| formula | system | method | remark | mean initial-state O 1s binding-energy shift (relative to the same atoms without the defect) [eV] |
|---|---|---|---|---|
| low-density a-InGaZnO$_{4}$ (ρ = 5.53 g/cm³) | 12 non-hydroxyl O atoms (those within 4 Å of the defect) at interstitial H (charge +1; as a hydroxyl; nearest metals Ga at 2.4 Å, In at 2.7 Å, Ga at 2.8 Å, Zn at 2.9 Å and Ga at 2.9 Å) | r2SCAN | not checked against measurements; a learned potential made the glass; without the cell's charged background, about 0.2 eV higher per unit of positive charge | 0.10 |
| amorphous phase of In-Ga-Zn-O with 2:1:1 cation stoichiometry | 12 non-hydroxyl O atoms (those within 4 Å of the defect) at interstitial H (charge +1; as a hydroxyl; nearest metals In at 2.6 Å, In at 2.7 Å, In at 2.7 Å, Zn at 2.8 Å and Ga at 3.2 Å) | r2SCAN | not checked against measurements; a learned potential made the glass; without the cell's charged background, about 0.2 eV higher per unit of positive charge | 0.17 |